Calculated properties

At the DD-RSH-CAM with spin-orbit coupling level, LuMg2TaN4 (space group P2/c) shows a calculated excess of the least direct gap over the band gap by DD-RSH-CAM of 0.00 eV.
At the DD-RSH-CAM level, beryllium carbonate (space group Ama2) shows a calculated excess of the least direct gap over the band gap by DD-RSH-CAM of 0.34 eV.
According to DD-RSH-CAM with spin-orbit coupling, CsLiGa2Br6 (space group R3) has a calculated excess of the least direct gap over the band gap by DD-RSH-CAM of 0.07 eV.
At the DD-RSH-CAM with spin-orbit coupling level, Tl4BrCl3 (space group Im-3m) shows a calculated excess of the least direct gap over the band gap by DD-RSH-CAM of 0.00 eV.